DFT results

Ir5Ge7 [I4mm], neutral Ge vacancy (site 2 of 3), 36-atom cell by r²SCAN => average DOS within approximately ±0.4 eV of the Fermi level 0.391 states/eV per atom
Hf$_{5}$TiN$_{6}$ [R32], $\mathrm{Va_{Hf}}^{0}$ center (site 2 of 2), 48 atoms/cell by GGA-PBEsol => average DOS within approximately ±0.4 eV of the Fermi level 0.282 states/eV per atom
Ta$_{2}$Mo [C2/m] by OFR2 => average DOS within approximately ±0.4 eV of the Fermi level 0.867 states/eV per atom
TaNbC$_{2}$ [P4/nmm], $\mathrm{Mo_{Nb}}$ center, on 1 of 8 sublattice sites by GGA-PBEsol => average DOS within approximately ±0.4 eV of the Fermi level 0.344 states/eV per atom
Ca$_{3}$Sn$_{5}$ [Cmcm] by DFT-LDA => average DOS within approximately ±0.4 eV of the Fermi level 0.404 states/eV per atom
W$_{3}$GaAl$_{3}$Ge$_{2}$ [C2], $\mathrm{Va_{Al}}^{0}$ center (next to 3 Ga, 2 Ge and 5 W), 27 atoms/cell by r2SCAN+D3(BJ)+SOC => average DOS within approximately ±0.4 eV of the Fermi level 0.282 states/eV per atom
NbRu3Ge2 [P4/mmm], neutral Ge-on-Nb antisite, 24-atom cell by LAK => average DOS within approximately ±0.4 eV of the Fermi level 0.378 states/eV per atom
Ti2C [I41/amd], Sn substituting for Ti, 1 in 16 by rev-vdW-DF2 => average DOS within approximately ±0.4 eV of the Fermi level 0.571 states/eV per atom
Ba$_{2}$Cu$_{4}$Zn$_{5}$ [C2/m], $\mathrm{Pt_{Cu}}$ center (next to 2 Cu and 4 Zn), Pt doping level: 25% by M11-L => average DOS within approximately ±0.4 eV of the Fermi level 0.390 states/eV per atom
RuPtNi$_{2}$Al$_{4}$ [P4mm], $\mathrm{Va_{Ru}}^{0}$ center, 32 atoms/cell by GGA-PBEsol => average DOS within approximately ±0.4 eV of the Fermi level 0.415 states/eV per atom
Nb2Fe3Co [P63/mmc] by BEEF-vdW => average DOS within approximately ±0.4 eV of the Fermi level 1.387 states/eV per atom, spin polarisation in the vicinity of the Fermi level -9.43 %, maximum atom-resolved spin moment 1.785 μ_B
PdPtNi$_{4}$B$_{2}$ [Amm2] by r²SCAN => average DOS within approximately ±0.4 eV of the Fermi level 0.701 states/eV per atom, arithmetic mean of the Voigt and Reuss shear moduli 52.45 GPa, E$_{Hill}$ 146.4 GPa, energy relative to the composition-weighted average of PtNi$_{2}$B and PdNi$_{2}$B in their Cmcm forms -0.587 meV atom⁻¹, VRH Poisson's ratio 0.395, longitudinal wave velocity of the polycrystalline aggregate 5.202 km s⁻¹